Calculated properties

CdHgSTe in Pm, neutral Hg-on-Cd antisite (next to 2 S and 2 Te), 24-atom supercell
functional: r2SCAN
average displacement of first-nearest-neighbor atoms away from the defect site: 0.021 Å
displacement d_max of the most displaced host atom: 0.055 Å

Sr2LaInTe4 in P2/m, neutral Sr monovacancy (site 2 of 2), 32-atom supercell
functional: r2SCAN
average displacement of first-nearest-neighbor atoms away from the defect site: 0.071 Å
displacement d_max of the most displaced host atom: 0.131 Å

La2Pd4InAl3 in C222, neutral In-on-La antisite, 30-atom cell
functional: r2SCAN
average displacement of first-nearest-neighbor atoms away from the defect site: -0.032 Å
displacement d_max of the most displaced host atom: 0.158 Å

PdNi5PtGe4 in P3m1, neutral Ni vacancy (next to 6 Ge, 4 Ni and 1 Pt), 33-atom cell
functional: r2SCAN
average displacement of first-nearest-neighbor atoms away from the defect site: -0.015 Å
displacement d_max of the most displaced host atom: 0.068 Å

Hf2TaSnS8 in P3m1, neutral Sn-on-Hf antisite (site 1 of 2), 48-atom supercell
functional: r2SCAN+D3(BJ)
average displacement of first-nearest-neighbor atoms away from the defect site: 0.026 Å
displacement d_max of the most displaced host atom: 0.032 Å

Zr5TaGe4 in P4/m, neutral Zr monovacancy (4-fold site), 30-atom supercell
functional: r2SCAN
average displacement of first-nearest-neighbor atoms away from the defect site: -0.031 Å
displacement d_max of the most displaced host atom: 0.168 Å

CdHg3Zn4Te8 in Pmm2, neutral Zn monovacancy (site 1 of 3), 32-atom supercell
functional: r2SCAN
average displacement of first-nearest-neighbor atoms away from the defect site: -0.121 Å
displacement d_max of the most displaced host atom: 0.244 Å

NbWS3Se in Pm, neutral Se monovacancy, 36-atom supercell
functional: r2SCAN+D3(BJ)
average displacement of first-nearest-neighbor atoms away from the defect site: 0.154 Å
displacement d_max of the most displaced host atom: 0.432 Å

Hf2V3Pt in R-3m, neutral Pt-on-Hf antisite, 24-atom supercell
functional: r2SCAN
average displacement of first-nearest-neighbor atoms away from the defect site: -0.012 Å
displacement d_max of the most displaced host atom: 0.074 Å

TiPt4Se8Te2 in P3m1, neutral Te monovacancy (site 1 of 2), 45-atom supercell
functional: r2SCAN+D3(BJ)
average displacement of first-nearest-neighbor atoms away from the defect site: -0.069 Å
displacement d_max of the most displaced host atom: 0.128 Å

Sr2IrGaO6 in C2/m, neutral Sr vacancy, 30-atom cell
functional: r2SCAN
remark: doubtful
average displacement of first-nearest-neighbor atoms away from the defect site: 0.070 Å
displacement d_max of the most displaced host atom: 0.167 Å

Ca2MgAu4Ga3 in P-4m2, neutral Au-on-Ga antisite (4-fold site), 30-atom supercell
functional: r2SCAN
average displacement of first-nearest-neighbor atoms away from the defect site: 0.174 Å
displacement d_max of the most displaced host atom: 0.178 Å

Sr2Au3Ga6 in P31m, neutral Sr monovacancy, 33-atom supercell
functional: r2SCAN
average displacement of first-nearest-neighbor atoms away from the defect site: -0.069 Å
displacement d_max of the most displaced host atom: 0.335 Å

Si5C2Sn3 in Cm, neutral Si vacancy (next to 3 C), 30-atom cell
functional: r2SCAN
average displacement of first-nearest-neighbor atoms away from the defect site: 0.435 Å
displacement d_max of the most displaced host atom: 0.791 Å

GeNO2 in Pm, neutral O monovacancy (site 3 of 4), 32-atom supercell
functional: r2SCAN+D3(BJ)
average displacement of first-nearest-neighbor atoms away from the defect site: -0.152 Å
displacement d_max of the most displaced host atom: 0.204 Å

Cd2ZnS2Se in R3, neutral S monovacancy (next to 2 Cd and 2 Zn), 48-atom supercell
functional: r2SCAN
average displacement of first-nearest-neighbor atoms away from the defect site: 0.029 Å
displacement d_max of the most displaced host atom: 0.706 Å